First-principles data

InGaZnO₄ (amorphous), O atom (bonded to 2 Ga and 1 Zn; 3.66 Å from the defect) at interstitial H (charge +1; as a hydroxyl; nearest metals Zn at 2.5 Å, Zn at 2.5 Å, In at 2.6 Å, Zn at 2.7 Å and Ga at 3.1 Å) / r²SCAN (remark: not checked against measurements; a learned potential made the glass; includes a lasting rearrangement of the glass; without the cell's charged background, about 0.2 eV higher per unit of positive charge; with the core hole its sign may differ) / initial-state O 1s binding-energy shift (relative to its element's mean in the defect-free film): 0.34 eV / initial-state O 1s binding-energy shift (relative to the same atom without the defect): -0.07 eV